Calculated properties

2H-NbS2 [P63/mmc] / RPA@r²SCAN / energy of formation: -1.23 eV/atom; vs expt.: NbS2 (phase not stated): formation enthalpy -1.23 eV/atom (298.15 K)
AsAu$_{3}$Ba$_{6}$Sb$_{2}$ [C2/m], atomic ordering with C2/m symmetry / DFT-r2SCAN / energy of formation: -1.12 eV/atom
CaCl$_{2}$PbSe$_{2}$Tl$_{2}$ [R3m] / r²SCAN+rVV10 / energy of formation: -1.32 eV/atom
Pd8Tl [I4/mmm] / DFT-HSE06 (remark: doubtful: it includes the strain energy of another functional's geometry) / energy of formation: -0.19 eV/atom
Ga$_{6}$InP$_{3}$Sb$_{4}$ [R3m] / DFT-PBEsol / energy of formation: -0.12 eV/atom
NiGe2 [C2/m] / DFT-PBEsol / energy of formation: -0.18 eV/atom
Ca$_{2}$S$_{3}$Se$_{3}$Sn$_{4}$ [P2/m] / SevenNet-l3i5 (machine-learned potential) / energy of formation: -0.92 eV/atom
Ag$_{3}$Ca$_{4}$Ni [Pmm2] / PET-OMat-S (machine-learned potential) / energy of formation: -0.26 eV/atom